Calculated properties

Within r²SCAN+rVV10, pseudomorphic Ir on TiN(111) with 1 ML O in place of the next N layer is found to have a biaxial misfit strain relative to the film's own fcc (111) plane (tensile positive) of 10.2 %.

Within HSE06-D3(BJ)//r²SCAN+rVV10, the etch step (*Si)3SiF + Cl(g) → (*Si)2SiClF + *Si• (Cl• breaking the Si-Si back bond) on Si(111), with one F on each top Si atom (1.15 nm² cell) (remark: not checked against measurements; without the halogen atom's spin-orbit coupling) is found to have a reaction energy referenced to the separated reactants of -1.46 eV and a best-site reaction energy, ΔE_r, with the separated reactants as the zero of energy of -1.55 eV.

Within DFT-PBEsol, the step along [1-10] on the (110) surface of Mo (space group Im-3m) (unreconstructed, one layer high, from the vicinal (3 3 -2) surface with terraces 4.7 Å wide) is found to have a reduction in step energy per period due to relaxation of 401 meV, a total coordination deficit per step period relative to the terraces (r_cut = 3.25 Å) of 4, a period along the step edge of 4.42 Å and a height of the surface step of 2.21 Å.

Within LAK on r²SCAN geometries, an O atom (bonded to 2 In and 2 Zn; 2.97 Å from the defect) at an O vacancy holding one H (charge +1; as H on metal; the missing O was bonded to 1 Ga and 2 Zn; nearest metals Ga at 1.7 Å, Zn at 2.0 Å, Ga at 3.0 Å, Zn at 3.1 Å and Ga at 3.7 Å) in a-InGaZnO4 (low density, 5.53 g/cc) (remark: such values missed their lab check; a learned potential made the glass) is found to have a NQCC C_Q for ¹⁷O of -2.22 MHz.

An O atom (bonded to 4 In at 2.11 to 2.36 Å) in amorphous In2O3 (defect-free, quenched sample 4) was studied in LAK on r²SCAN geometries (remark: such values missed their lab check; a learned potential made the glass), where its NQCC C_Q for ¹⁷O equals -1.72 MHz.

Within DFT-r2SCAN, vacant O site near the boundary between non-crystalline Al2O3 and non-crystalline InGa3Zn2O8 (0.8 Å into the amorphous InGa3Zn2O8 from interface 2, total charge +1, reaction: H in the O vacancy → the vacancy + H on a nearby anion) (remark: one path at one site in one model; not checked against measurements) is found to have a forward activation energy of 1.87 eV, a reverse barrier of 0.83 eV and a reaction energy (negative = exothermic) of 1.04 eV.

Within DFT-r2SCAN, B-substituted wurtzite Al0.75Sc0.25N (8.33% cation-site substitution) ((0001) film at +3% biaxial strain, one quasi-random Al32Sc12B4N48 cell, uniform polarization reversal through the layered hexagonal structure) (remark: the same calculation in r2SCAN+rVV10 missed its lab check; real films switch at far lower fields) is found to have a forward-switching intrinsic E_c, from the steepest gradient of the energy–polarization path of 16.4 MV/cm and an E_c,int from the path's maximum slope, backward direction of 19.9 MV/cm.

Within harmonic transition-state theory on r²SCAN+rVV10//rev-vdW-DF2, SiClF2* dissociation to SiF2* and Cl* on C54-phase TiSi2(131) with mixed Si/Ti termination (indexed with a < b < c) (remark: the same calculation in rev-vdW-DF2 missed its lab check on barriers) is found to have a log10 k_fwd (s⁻¹) at 200 °C of 12.2, a log10 k_fwd (s⁻¹) at 300 °C of 12.2, a log10 k_fwd (s⁻¹) at 400 °C of 12.2 and a log10 of the site-normalized backward rate constant in s⁻¹ at unit coverages, 300 °C of 7.3.

tetragonal (P42/nmc) HfO2:Gd with Gd at a cation-site fraction of 6.25% and compensating V_O at an O-site fraction of 1.56% (stress-free, one quasi-random Hf30Gd2O63 cell) was studied in DFT (LDA) (remark: the same calculation in r2SCAN+rVV10 missed its lab check), where its ΔE relative to the polar Pca2_1 phase equals 24.9 meV per formula unit.

Within a collision-limit estimate on CCSD(T)//PBE0-D3(BJ), the gas-phase reaction PH2Br → PH2 + Br (remark: not checked against measurements) is found to have a log10(k∞,max/s⁻¹) at 200 °C of -12.7, a log10(k∞,max/s⁻¹) at 300 °C of -7.7 and a log10(k∞,max/s⁻¹) at 400 °C of -4.2.

a free-standing Hf0.5Zr0.5O2 slab (parent phase: polar orthorhombic Pca21, orientation: (011), cation layers: 8) (polar axis c, Hf and Zr in alternate planes, 1×2 cell, with 1 × (F⁻ added on the positive face and O replaced by F on the negative face) per 75 Å² cell) was studied in one-shot HSE06 on r²SCAN+rVV10 orbitals and geometries (remark: not checked against measurements; includes the effect of the field from its faces' net charge; rough, as the bare film leaves this phase), where its E(modified film + released H2O) − E(bare film + consumed HF), per pair of charges added to the faces equals -0.866 eV.

The reaction O-H* + HfCp(NMe2)3 → O-Hf(NMe2)3* + CpH (HfCp(NMe2)3 = (cyclopentadienyl)tris(dimethylamido)hafnium) on amorphous SiO2 surface with an OH density of 4.1 nm⁻² (1.45 nm² cell, gas at 10 Pa) was studied in transition-state theory on ωB97M-V//r²SCAN+rVV10 (remark: r2SCAN+rVV10 missed its lab check on sticking probabilities; a lower path may exist; includes a surface proton's move; one patch of a glass that a learned potential made; the slab has a lower form; with estimated vibrations), where its log10 of the site-normalized net reaction rate in s⁻¹ at 150 °C, with competing channels neglected equals -7.3, its log10 of the site-normalized net reaction rate in s⁻¹ at 250 °C, with competing channels neglected equals -6.8, its log10 of the site-normalized net reaction rate in s⁻¹ at 350 °C, with competing channels neglected equals -6.5 and its log10 of the site-normalized net reaction rate in s⁻¹ at 450 °C, with competing channels neglected equals -6.3.

an interstitial H atom near the interface of a SiO2 layer on Si(110) (0.2 Å into the Si from interface 1, bonded to 1 Si at charge +1, bonded to 1 Si at charge -1) was studied in DFT-HSE06 (remark: one site in one model; its depth differs with its charge; this method missed its lab check; includes rebonding), where its configuration coordinate displacement ΔQ for the +1/-1 transition equals 11.0 amu^½ Å.

gaseous Ir(thd)(CO)2 (name: dicarbonyl(2,2,6,6-tetramethyl-3,5-heptanedionato)iridium) was studied in ωB97M-V without VV10//ωB97X-D3(BJ) (remark: not checked against measurements), where its static isotropic electronic polarizability α_iso equals 31.6 Å³.

Within DFT-HSE06, P on Ge's site next to a vacancy of Si in zinc-blende SiGe (space group F-43m) (an ordered alloy, charge -1, spin 1, about C3v symmetry, nucleus: Si with 4 Ge at 2.40 to 2.41 Å, 2.41 Å from the atom with the most spin, mean of 3 alike) (remark: the ground state is unsure) is found to have a spin density integrated over the atom's Voronoi cell of 0.028 electrons, a l = 0 projected spin population in the atom's PAW sphere of 0.001 electrons, a l = 1 component of the spin population in the atom's PAW sphere of 0.005 electrons and a d-orbital spin population in the atom's PAW sphere of 0.002 electrons.

the gas-phase reaction YCp2Me → YCp2 + Me was studied in a collision-limit estimate on PBE0-D3(BJ) (remark: not checked against measurements), where its log10(k∞,max/s⁻¹) at 200 °C equals -13.1, its log10(k∞,max/s⁻¹) at 300 °C equals -7.7 and its log10(k∞,max/s⁻¹) at 400 °C equals -4.0.

Within DFT-HSE06, a B-vacancy complex (B_C–Vac_C) in carbon (space group Fd-3m) (charge -1, spin 1, about C3v symmetry, nucleus: C with 4 C at 1.50 to 1.55 Å, 1.5 Å from the atom with the most spin, mean of 6 alike) is found to have an isotropic ¹³C hyperfine coupling constant of -6.97 MHz, a ¹³C anisotropic hyperfine parameter b (A∥ = a + 2b) of 1.06 MHz, a spin density integrated over the atom's Voronoi cell of 0.003 electrons, a l = 0 projected spin population in the atom's PAW sphere of -0.002 electrons and a l = 1 component of the spin population in the atom's PAW sphere of -0.008 electrons.

Within rev-vdW-DF2, SiH4(ads) on NiSi2(111) with Si termination (remark: this method missed its lab check) is found to have an adsorption energy ΔE_ads (exothermic negative) of -0.21 eV.

An In atom (bonded to 6 O; 2.43 Å from the defect) at interstitial H (charge -1; as a hydroxyl; nearest metals Zn at 2.0 Å, In at 2.4 Å, In at 2.7 Å, In at 2.7 Å and In at 3.0 Å) in amorphous In-Zn-O with In:Zn = 1:1 was studied in LAK on r²SCAN geometries (remark: such values missed their lab check, which had only other elements; a learned potential made the glass; metals trap two of the electrons, and in HSE06 such forms are almost never as stable as charge +1), where its ¹¹⁵In C_Q equals -70 MHz.

Within r²SCAN-D4//rev-vdW-DF2, solid Co(C5Me5)2 (molecular crystal, space group Cmce, 2 formula units per primitive cell) (remark: the same calculation in rev-vdW-DF2 missed its lab check on differences between like compounds; the crystal has an imaginary mode) is found to have a vibrationless sublimation energy Δ_subE at 0 K of 103.5 kJ/mol, a ΔH_sub(298 K) of 98.6 kJ/mol and a change in D4 dispersion energy on sublimation (static, gas minus crystal) of 70.1 kJ/mol.

Within one-shot HSE06 on r²SCAN+rVV10 orbitals and geometries, an M-phase (P21/c) HfO2 (111) film with 5 layers of metal ions and vacuum on both sides (with 1 × (O replaced by 2 F) on each face per 49 Å² cell) (remark: this method missed its lab check; the k-mesh can miss a band edge) is found to have an E_vac − E_VBM(bulk) averaged over both surfaces of 8.77 eV.

Within DFT-r2SCAN, the hcp Ru(0001) / about 5 Å of melt-quenched TiN / hcp Ru(0001) junction (the lowest in energy of 3 small samples, listed from the bottom up, close-packed rows parallel) (remark: a learned potential made the glass; the film has reacted with the leads) is found to have an average net charge of the interlayer's titanium atoms from Bader partitioning of 1.75 e and an average net charge of the interlayer's nitrogen atoms from Bader partitioning of -1.55 e.

Within LAK, the O vacancy in TiN(001)/m-HfO2(010)/TiN(001) (2.2 Å from the electrode's outer plane at interface 2, at a site bonded to 4 Hf + 1 Ti, 9.4×10¹³ per cm²) (remark: one site in one model; not checked against measurements) is found to have an E_f at the electrode's E_F (O2 molecule reference) of 6.05 eV, an E_scav of this O onto an interior N site of the electrode, that N pushed towards or into the interface (negative = favourable) of 6.32 eV, an oxygen scavenging energy of this site, with the O filling an existing N vacancy of the electrode (negative = favorable) of 1.61 eV and a reaction energy for moving this site's oxygen atom to the nearer interface (negative = exothermic) of 0.54 eV.

an isolated pair of neutral Pd and Hf atoms (lowest electronic state found, relative to the separate atoms) was studied in scalar-relativistic r²SCAN (remark: not checked against measurements), where its energy relative to the separated atoms at R = 0.8 Å equals 636.4 eV, its energy relative to the separated atoms at R = 0.9 Å equals 373.4 eV and its energy relative to the separated atoms at R = 1 Å equals 223.3 eV.

Within HSE06 + Boltzmann transport with a constant relaxation time, ScRh3 (space group Pm-3m) (r2SCAN structure) (remark: the same calculation in r2SCAN missed its lab check on Hall coefficients for a constant mean free path; the mean Hall coefficient's sign depends on the scattering that is assumed) is found to have a normal Hall coefficient at 295 K (low field, negative for n-type conduction) of 1.44 ×10⁻¹⁰ m³/C.

Within HSE06 (partly with r²SCAN force constants) + T-matrix and Boltzmann transport, Cu at an interstitial site (Cu_i) in cubic boron arsenide (space group F-43m) (charge +1, no free-carrier scattering) (remark: the same calculation in r2SCAN missed its lab check on dopants that give free carriers) is found to have a lattice thermal conductivity at room temperature for a defect concentration of 1 × 10¹⁷ cm⁻³ of 1590 W/(m·K), a κ_L at room temperature with 1 × 10¹⁸ defects/cm³ of 1330 W/(m·K), a phononic thermal conductivity at room temperature with 1 × 10¹⁹ defects per cubic centimetre of 590 W/(m·K), a phononic thermal conductivity at room temperature with 1 × 10²⁰ defects per cubic centimeter of 160 W/(m·K) and a 300 K lattice thermal conductivity at a defect density of 1E21 cm-3 of 57.8 W/(m·K).

Within LDA on r²SCAN+rVV10 geometries, a (11-20) slab in vacuum with 10 cation layers cleaved from bulk wurtzite AlN (space group P6_3mc) (with 3 HF taken up on each face per 27 Å² cell) (remark: not checked against measurements) is found to have a surface energy per unit area (mean of both faces, relative to the crystal and free HF at 0 K) of -2.20 J m-2, an energy above the bulk hexagonal wurtzite phase (P63mc) plus free HF at 0 K of -366.1 meV per cation and an adsorption energy per HF relative to the bare film (negative if favorable) of -2.654 eV.

Within HSE06-D3(BJ)//r²SCAN+rVV10, the reaction O-H* + Mo(NMe2)4 → O-Mo(NMe2)3* + HNMe2 (Mo(NMe2)4 = tetrakis(dimethylamido)molybdenum) at a full inhibitor layer of acetylacetone (enol) (bound by Hacac + OH* → C5H7O2* + H2O; 3.6 per nm²) on amorphous Al2O3 surface with an OH density of 7.2 nm⁻² (1.11 nm² cell) (remark: not checked against measurements; a surface atom is drawn up, over an unknown barrier; one patch of a glass that a learned potential made; the slab has a lower form) is found to have an E(adsorbed products) − E(separated reactants) of 1.56 eV and an energy of the separated products relative to the separated reactants of 0.39 eV.

Within DFT-r2SCAN, an extra Al atom in amorphous Si4O5N2 (charge +1, Fermi level at mid-gap, mean over cells' lowest sites) (remark: not checked against measurements; a learned potential made the glass) is found to have a heat of solution relative to bulk Al of 0.02 eV and an incorporation energy relative to an isolated Al atom of -3.57 eV.

An ordered monolayer of the carboxylic acid C13H26O2 (R-COOH → RCOO* + ½ H2, R = dodecyl) on clean TiN(100) surface was studied in BEEF-vdW on rev-vdW-DF2 geometries (remark: not checked against measurements; a small difference, which magnifies errors), where its differential reaction energy per molecule from 3.20 to 3.74 molecules/nm² (negative = favorable) equals -3.6 eV and its differential reaction energy per molecule from 3.74 to 4.48 molecules/nm² (negative = favorable) equals -3.0 eV.

vacancy-compensated Mg-doped Pca2₁ HfO2, Mg on 3.12% of cation sites and vacancies on 1.56% of O sites ((111) film at +2% biaxial strain, one quasi-random Hf31MgO63 cell, single domain, axis 1 the long one and 3 along the polarization as counted from fluorite) was studied in DFT-PBEsol (remark: not checked against measurements), where its piezoelectric stress coefficient e33 equals -1.20 C m⁻², its piezoelectric stress coefficient e31 equals -2.22 C m⁻², its piezoelectric stress coefficient e32 equals -1.55 C m⁻², its piezoelectric stress coefficient e15 equals -0.38 C m⁻² and its piezoelectric stress coefficient e24 equals 0.65 C m⁻².

Within r²SCAN+rVV10//rev-vdW-DF2, CH3CHCH adsorbed on Si-terminated NbSi2(10-12) (remark: the same calculation in rev-vdW-DF2 missed its lab check) is found to have a formation energy referenced to gas-phase CH4 and H2 of 2.20 eV.